Simulation summary

At the r²SCAN+rVV10//rev-vdW-DF2 level, SiH3Cl* dissociation to SiH3* + Cl* over Si-precovered, Si-terminated tetragonal MoSi2(112) (16.9 adatoms/nm²) (1.24 nm² cell) (remark: the same calculation in rev-vdW-DF2 missed its lab check on clean surfaces' barriers; the layer has a lower arrangement that the search missed; the surface itself rearranges; counts from the reactant's rearranged layer; it binds differently on the clean surface) shows a change in apparent activation energy relative to the clean surface, both measured from the gas phase of 0.20 eV.

At the RPBE//rev-vdW-DF2 level, the reaction RhCl(CO)2* → Rh(CO)2* + Cl* on Rh(111) precovered with 7.9 CO per nm² (1.01 nm² cell) (remark: the barrier may be too high, as the path starts above the reactants' lowest state; the layer rearranges into a higher form than its reference, and a lower one may exist) shows a change in apparent activation energy relative to the clean surface, both measured from the gas phase of 2.02 eV.